{"compound": "galaxite (manganese aluminate)", "method": "r²SCAN", "electron band mass [m_e]": 0.38}
{"compound": "AlGaO3", "space_group": "Cm", "method": "PBE+D4", "electron band mass [m_e]": 0.41}
{"compound": "ZrSiC2", "space_group": "R3m", "method": "GGA-PBEsol", "electron band mass [m_e]": 0.49}
{"compound": "CaHf2O5", "space_group": "Cmcm", "method": "r²SCAN", "electron band mass [m_e]": 0.80}
{"compound": "lithium bismuthate (LiBiO3)", "space_group": "R-3c", "method": "GGA-PBE", "electron band mass [m_e]": 0.46}
{"compound": "rutile tin dioxide", "system": "+0.75% equibiaxial strain in (110)", "expt.": "unstrained SnO2 (P42/mnm): electron mass 0.3 m_e (density-of-states)", "method": "GGA-PBEsol", "electron band mass [m_e]": 0.17}
{"compound": "Sc5AlN6", "space_group": "P-6m2", "method": "r2SCAN+rVV10", "electron band mass [m_e]": 0.48}
{"compound": "Ga2AlInO6", "space_group": "R3", "system": "pressure: 2 GPa", "method": "GGA-PBEsol", "electron band mass [m_e]": 0.25}
{"compound": "Li2TaAsO6", "space_group": "R3", "system": "on the lattice of Li2TaNbO6", "method": "vdW-DF", "electron band mass [m_e]": 0.64}
{"compound": "In2Ga2SSe3", "system": "sheet", "method": "GLLB-SC", "electron band mass [m_e]": 0.25}
{"compound": "Mg6S3Se2Te", "space_group": "Cm", "method": "GGA-PBEsol", "electron band mass [m_e]": 0.22}
{"compound": "ordered Ge0.2Si0.8", "space_group": "R3m", "method": "GGA-PBEsol", "electron band mass [m_e]": 0.26}
{"compound": "In3GaSe2S2", "space_group": "R3m", "system": "+0.8% equibiaxial strain in (0001)", "method": "rev-vdW-DF2", "remark": "doubtful: the gap is so narrow that the bands may be inverted", "electron band mass [m_e]": 0.10}
{"compound": "GaAlB3N5", "space_group": "R3m", "system": "-0.75% equibiaxial strain in (11-20)", "method": "GGA-PBEsol", "remark": "doubtful", "electron band mass [m_e]": 0.44}
{"compound": "aluminum sulfide (Al2S3)", "space_group": "Cc", "system": "-1.5% equibiaxial strain in (001)", "method": "GGA-PBEsol", "electron band mass [m_e]": 0.47}
{"compound": "Li2TaNbO6", "space_group": "C2", "system": "under uniaxial strain of +1% in the [001] direction", "method": "GGA-PBEsol", "electron band mass [m_e]": 1.94}